DFT results

[transition-state theory on rev-vdW-DF2//r2SCAN+rVV10] H-terminated Si(100)-(2×1), one H per surface dimer atom, Si2H6 adsorbed, 1.18 nm² cell (remark: not checked against measurements): decadic logarithm of the molecular desorption rate constant in s⁻¹ at 150 °C = 12.6
[RPBE on r2SCAN geometries] interstitial Ag in amorphous Ta75Si25, relaxed from the largest voids, mean over sites (remark: not checked against measurements; a learned potential made the glass): E_sol vs. bulk Ag = 2.28 eV
[PBEsol (partly with r2SCAN force constants) + T-matrix and Boltzmann transport] indium monophosphide, tellurium-on-phosphorus substitution (TeP), charge +1, no free-carrier scattering (remark: the same calculation in r2SCAN missed its lab check on dopants that give free carriers; the defect's scattering is probably a little low): threshold defect concentration (10% decrease in lattice thermal conductivity κ_lat, 300 K) = 1.9e+18 cm⁻³, threshold defect concentration (50% decrease in lattice thermal conductivity κ_lat, 300 K) = 5.5e+19 cm⁻³
[PBEsol ΔSCF on r2SCAN+rVV10 geometries] NH2/NH-terminated a-Si3N4 (4.3 NH2 nm⁻², 4.3 NH nm⁻²), C atom (in C3H9Si; bonded to 3 H and Si; one of 3 alike) of reacted SiHMe3 (split into C3H9Si (on N) and H (on Si)), coverage 0.86 per nm² (remark: its lab check passed, but had no case like this; one small patch, and a learned potential made the glass; the surface is metastable, as it has a lower form; other products may be lower): C 1s BE (vs. E_vac of the adsorbate-free surface, one-point calibration to experiment) = 288.65 eV
[GGA-PBEsol] 6-atom rhodium nucleus on the clean RuO2(110) surface, unreacted with the surface (remark: the same calculation in r2SCAN+rVV10 missed its lab check; the slab's magnetism may be an artefact): energy of the heaped or upright form less the flat-lying form = -0.17 eV
[r²SCAN] gallium monoarsenide, zirconium-on-gallium substitution (ZrGa), charge +1: on-site IFC of Zr (isotropic) = 13.0 eV/Å²
[LAK] B2 LuIr (space group Pm-3m), r2SCAN structure: ballistic-limit conductance per cross-sectional area, current crossing the (001) plane = 0.297 ×10¹⁵ S/m², ballistic-limit conductance per cross-sectional area, current crossing the (110) plane = 0.341 ×10¹⁵ S/m², ballistic-limit conductance per cross-sectional area, current crossing the (111) plane = 0.361 ×10¹⁵ S/m²
[PBEsol on HSE06 geometries] hexagonal La2O3 (space group P-3m1), interstitial H next to interstitial O, charge 0, spin 1/2, about Cs symmetry, nucleus: O with 4 La at 2.35 to 2.50 Å, 2.7 Å from the atom with the most spin (remark: this charge is never the stable one): a_iso(¹⁷O) = -1.72 MHz, ¹⁷O anisotropic hfi parameter (A∥ − a)/2 = -4.03 MHz, quadrupolar coupling constant χ of oxygen-17 = -1.11 MHz, spin-up minus spin-down electron count in the atom's Voronoi cell = 0.025 electrons
[DD-r2SCAN] β-gallium sesquioxide (space group C2/m), missing oxygen atom (VO), on the O site with 4 Ga neighbours at a mean 2.01 Å, net spin 0 μB at charge +2 and 1 μB at charge +1, in a metastable form at charge +1 (remark: one charge is never the lowest (negative U); the host also self-traps holes; such values missed their lab check): E_em^vert (h⁺ capture, initial q = +1) = 3.43 eV
[harmonic transition-state theory on optB88-vdW//rev-vdW-DF2] reaction AlCpCl* → Al(Cp)* + Cl* on Al-terminated RuAl(100) (remark: the same calculation in rev-vdW-DF2 missed its lab check on barriers; a lower minimum than the products' lies just after the saddle): log10 of the backward rate constant in site⁻¹ s⁻¹ at 300 °C and unit coverages = 11.3
[r²SCAN] O-vacancy defect in a-InGaZnO4 cooled at 3 K ps⁻¹, 168-atom sample no. 1 (remark: a learned potential made the glass; not checked against measurements; the RPA puts such levels lower in energy; corrected for the glass's own relaxation): E_c − E(+2/0), lowest-energy site for each charge state = -0.48 eV
[transition-state theory on RPBE with rev-vdW-DF2's prefactor] single tungsten adatom on the clean tantalum-terminated (0001) surface of θ-TaN (remark: the same calculation in r2SCAN+rVV10 missed its lab check on barriers): hopping rate per path in the easiest direction at 25 °C = 4.5e+06 s⁻¹, hopping rate per path in the easiest direction at 100 °C = 6e+07 s⁻¹, hopping rate per path in the easiest direction at 250 °C = 1.2e+09 s⁻¹, hopping rate per path in the easiest direction at 400 °C = 6e+09 s⁻¹
[r2SCAN+rVV10] isolated slab of 3 cation layers cleaved from bulk rutile SnO2 (P42/mnm) along the (100) plane, bare (remark: this method missed its lab check): Δd_1,2/d_bulk (cation layers counted from the surface, average of both surfaces) = 1.0 %
[ωB97X-D3(BJ)] gas-phase silylation reaction MoO2I2 + SiH4 → MoO2(SiH3)I + HI: Mo–I interatomic distance for the bond that reacts in the first reactant = 2.57 Å, Mayer bond order of the reacting Mo-I bond in the first reactant = 1.12, Hirshfeld charge of Mo in the first reactant = 0.75 e, length of the reacting H–Si bond in the second reactant = 1.48 Å, BO_Mayer(H–Si) of the reacting bond in reactant 2 = 0.96
[transition-state theory with Eckart tunneling on PBE0-D3(BJ)//ωB97X-D3(BJ) (ωB97X-V for some structures)] the gas-phase reaction Ru(C6H6) + Si(NH2)4 → RuH(NHSi(NH2)3)(C6H6), second reactant: a molecular model of an amino group; surface modeled: silicon nitride (remark: not checked against measurements; in ωB97M-V at 300 °C it's limited by collisions, so only an upper bound; another of the model's groups binds in the highest saddle, which may lie too low; needs a change of spin, so may be far slower; overstated, as the saddle lies below the reactants): singlet-channel log₁₀[k_∞(100 °C)/(cm³ molecule⁻¹ s⁻¹)] = -9.5, singlet-channel log₁₀[k_∞(200 °C)/(cm³ molecule⁻¹ s⁻¹)] = -9.5, singlet-channel log₁₀[k_∞(300 °C)/(cm³ molecule⁻¹ s⁻¹)] = -9.5, singlet-channel log₁₀[k_∞(400 °C)/(cm³ molecule⁻¹ s⁻¹)] = -9.5
[r²SCAN] amorphous GaZnO_x (Ga/Zn = 2/1), Ga atom (with a share of the trapped electrons; neighbours O at 1.88, 1.92 and 1.93 Å; nearest metal Zn at 2.35 Å; 3.33 Å from the defect) at interstitial H (charge -1; as a hydroxyl; nearest metals Ga at 2.4 Å, Zn at 2.4 Å, Ga at 2.7 Å, Ga at 2.9 Å and Ga at 2.9 Å) (remark: a learned potential made the glass; metals trap two of the electrons, and in HSE06 such forms are almost never as stable as charge +1; includes a lasting rearrangement of the glass): additional s electron count in the atom's sphere compared with its defect-free value = 0.15
[PBEsol + Boltzmann transport with a constant mean free path] Li2AuGe (space group F-43m), r2SCAN structure (remark: not checked against measurements): three-axis-averaged transverse orbital Δρ/ρ(0) at Bℓ = 100 T nm (ℓ the mean free path) = 0.67 %, three-axis-averaged transverse orbital Δρ/ρ(0) at Bℓ = 1000 T nm (ℓ the mean free path) = 21 %, relative resistivity change from orbital motion in a longitudinal magnetic field, averaged over three axes at Bℓ = 100 T nm = 0.76 %, relative resistivity change from orbital motion in a longitudinal magnetic field, averaged over three axes at Bℓ = 1000 T nm = 18 %
[HSE] a vacancy of S in free-standing monolayer MoS2 (2H) under 4% biaxial tension (remark: such sites, shapes and spins missed their lab check): N_↑ − N_↓ (q = 0) = 0.0 Bohr magnetons
[PBE0-D3(BJ)//ωB97X-D3(BJ)] gas-phase dissociative electron attachment e⁻ + n-C5H12 → nBu + CH3⁻, parent molecule: pentane (remark: not checked against measurements): thermochemical threshold at 0 K = 3.74 eV
[r2SCAN+rVV10//rev-vdW-DF2] *SiBrCl3 → *SiCl3 + *Br on Mo3Si(110) (Si-terminated) (remark: not checked against measurements; an adsorbed state has a lower form, perhaps behind a barrier): reaction energy for separately adsorbed reactants and products = -1.21 eV
[RPBE//rev-vdW-DF2] splitting of CH3C(C)NC(CH3)NC(CH2)CH2* into co-products CH3C(N)NC(CH2)CH2* and CH3CC* on the (111) face of copper (remark: not checked against measurements): reaction energy for separately adsorbed reactants and products = -0.08 eV
[r2SCAN+rVV10] Mo on Se's site beside a vacancy of Se across the layer in free-standing monolayer 2H-MoSe2 (remark: such values missed their lab check): (-1/-2) defect level above the top of the valence band = 2.25 eV, (-1/-2) defect level below the bottom of the conduction band = -0.68 eV, ε(-1/-2) − E_vac = -3.33 eV
[rev-vdW-DF2] decomposition of surface-bound BNB to surface-bound BN and boron adatom on Mo(321) (remark: not checked against measurements): reaction energy for separately adsorbed reactants and products = -0.60 eV
[ωB97M-V//r2SCAN+rVV10] LaF3 (bulk) (space group P-3c1), etch reaction LaF3(s) + NMe3(g) → LaF3(NMe3)(g) (remark: only r2SCAN+rVV10 has a lab check's verdict): overall reaction energy per removed atom = 3.58 eV
[dielectric-dependent r2SCAN hybrid on r2SCAN geometries] SiC (space group P63mc), B on C's site at the Si core of the basal 30° Shockley partial, 4H polytype, Burgers vector 1/3⟨1-100⟩, line along ⟨11-20⟩, glide plane (0001), core structure: glide set, with its core atoms paired along the line, one defect per 12.3 Å of line (remark: the same calculation in r2SCAN missed its lab check in Si): E_b to the dislocation (q = -1, E_b > 0 attractive) = 0.55 eV
[r2SCAN+rVV10] amorphous Al2O3 with 7.2 OH per nm², reaction Mo(CO)6 → Mo(CO)5* + CO at a full inhibitor layer of pyridine (bound by pyridine → pyridine*; 0.9 per nm²), 1.11 nm² cell (remark: one patch of a glass that a learned potential made; the slab has a lower form): reacting Mo···O separation at the transition state = 2.68 Å, reacting Mo···C separation at the transition state = 2.68 Å
[r2SCAN + T-matrix and Boltzmann transport] bixbyite diindium trioxide, arsenic-on-indium substitution (AsIn), S6-symmetric In site, charge +2, no free-carrier scattering, 1e20 defects/cm³ (remark: this method missed its lab check on dopants that give free carriers): average mass-only phonon-defect scattering rate at 0.5 THz = 0.0019 ns⁻¹, average mass-only phonon-defect scattering rate at 1 THz = 0.029 ns⁻¹, average mass-only phonon-defect scattering rate at 1.5 THz = 0.15 ns⁻¹, average mass-only phonon-defect scattering rate at 2 THz = 0.54 ns⁻¹, average mass-only phonon-defect scattering rate at 3 THz = 6.2 ns⁻¹, average mass-only phonon-defect scattering rate at 4 THz = 13 ns⁻¹
[harmonic transition-state theory on rev-vdW-DF2] elementary step OH* + * → H* + O* on Ir(111) with 9.7 O/nm² pre-adsorbed, 1.03 nm² cell (remark: this method missed its lab check on clean surfaces' barriers; the layer rearranges into a higher form than its reference, and a lower one may exist; the barrier may be too high, as the path starts above the reactants' lowest state; the search may have missed a lower arrangement of the layer): 200 °C forward rate constant, log10(k/s⁻¹) = -4.2, 300 °C forward rate constant, log10(k/s⁻¹) = -1.4, 400 °C forward rate constant, log10(k/s⁻¹) = 0.6, log10 of the backward rate constant in site⁻¹ s⁻¹ at 300 °C and unit coverages = 6.4
[transition-state theory on rev-vdW-DF2//r2SCAN+rVV10] amorphous HfO2 surface with an OH density of 6.7 nm⁻², reaction [C5H7O2]* + Hf(MeCp)2Me(OMe) → Me* + [C5H7O2]Hf(MeCp)2(OMe)* (Hf(MeCp)2Me(OMe) = methoxo(methyl)bis(methylcyclopentadienyl)hafnium) at a full inhibitor layer of acetylacetone (enol) (bound by Hacac + OH* → C5H7O2* + H2O; 3.3 per nm²), less one molecule per cell,, 1.19 nm² cell, gas at 10 Pa (remark: not checked against measurements; one patch of a glass that a learned potential made; with estimated vibrations): decadic logarithm of the rate coefficient in s⁻¹ for reaction out of the adsorbed state at 250 °C = -13.0
[B2GP-PLYP-D3(BJ)//ωB97X-D3(BJ)] gas-phase dissociative ionization e⁻ + GaH2(NHtBu) → GaH2⁺ + NHtBu + 2 e⁻ (remark: not checked against measurements): thermochemical threshold at 0 K = 10.75 eV
[transition-state theory on r2SCAN-D4//PBE0-D3(BJ)] gas-phase reaction SnCl3(NEtMe) → SnHCl3 + MeN=CHMe (remark: not checked against measurements): decadic logarithm of k∞ in s⁻¹ at a temperature of 200 °C = -9.1, decadic logarithm of k∞ in s⁻¹ at a temperature of 300 °C = -5.2, decadic logarithm of k∞ in s⁻¹ at a temperature of 400 °C = -2.4
[scalar-relativistic LDA] isolated neutral Ni–Pd diatomic system, lowest electronic state found, head-on collision, by centre-of-mass energy (remark: not checked against measurements): distance of closest approach at 1 eV = 1.673 Å, distance of closest approach at 3 eV = 1.607 Å, distance of closest approach at 10 eV = 1.466 Å, distance of closest approach at 30 eV = 1.278 Å, distance of closest approach at 100 eV = 1.041 Å, distance of closest approach at 300 eV = 0.818 Å